Calculated properties

With PBEsol, we obtain for a random distribution of Sb on the Si sublattice of TiSi2 in Fddd, no. 70 (defect-to-lattice-site ratio 11.9:100, corresponding to 18% of the silicon positions) a typical Sb–Sb nearest-neighbor distance of 3.03 Å, a typical dNN(Sb→Ti) of 2.64 Å, a typical dNN(Sb→Si) of 2.67 Å, a typical Ti–Ti nearest-neighbor distance of 3.19 Å, a typical dNN(Ti→Si) of 2.55 Å and a typical Si–Si nearest-neighbor distance of 2.51 Å.